First-principles data

an isolated pair of neutral S and Ba atoms, lowest electronic state found, the interaction energy over the bare nuclei's repulsion by scalar-relativistic r²SCAN (remark: not checked against measurements) => ratio of the interatomic potential to the unscreened nuclear Coulomb repulsion at 1.2 Å 0.00722, ratio of the interatomic potential to the unscreened nuclear Coulomb repulsion at 1.3 Å 0.00519, ratio of the interatomic potential to the unscreened nuclear Coulomb repulsion at 1.4 Å 0.00368, ratio of the interatomic potential to the unscreened nuclear Coulomb repulsion at 1.5 Å 0.00252, ratio of the interatomic potential to the unscreened nuclear Coulomb repulsion at 1.6 Å 0.00165, ratio of the interatomic potential to the unscreened nuclear Coulomb repulsion at 1.8 Å 0.000458
pristine iridium (111) substrate, surface Ir atom (bonded to 9 Ir, and to Se of the adsorbate; 0.1 Å above the adsorbate-free surface's top heavy atom; one of 2 alike) beside reacted H2Se (split into Se (on Ir) and 2 × H (on Ir)), surface concentration Γ = 0.98 nm⁻² by RPBE ΔSCF on r²SCAN+rVV10 geometries (remark: its lab check passed, but had no case like this; other products may be lower) => Ir 4f7/2 binding energy (referenced to the Fermi level, calibrated to one measured line) 60.52 eV, Ir 4f7/2 binding energy shift relative to the substrate peak -0.28 eV
ruthenium (0001) bearing a complete H adlayer in the fcc positions, N atom (bonded to H, and to 3 Ru of the surface) of intact adsorbed NH, surface concentration Γ = 0.99 nm⁻² by PBEsol ΔSCF on r²SCAN+rVV10 geometries (remark: not checked against measurements; at best metastable, as a reacted form is lower; a bond of the surface opens) => ΔBE(N 1s) vs. N bonded to 3 H in gas-phase NH3, after adding the work function Φ of the adsorbate-free surface -2.78 eV
gas-phase reaction SiF2I2 → SiF2I + I by a collision-limit estimate on r²SCAN-D4//PBE0-D3(BJ) with Lindemann falloff (remark: not checked against measurements) => common logarithm of an upper bound to k in s⁻¹ at 300 °C, N2 bath gas at 100 Pa -11.5